When a Ga atom (bonded to 4 O at 1.84 to 1.85 Å) (the lower in coupling of 2 such) in InGaZnO₄ quenched into the amorphous state at 270 K ps⁻¹ (pristine, quenched model 6) is calculated with r2SCAN with semicore states (remark: such values missed their lab check; a learned potential made the glass), the NQCC C_Q for Ga-71 is 11.4 MHz.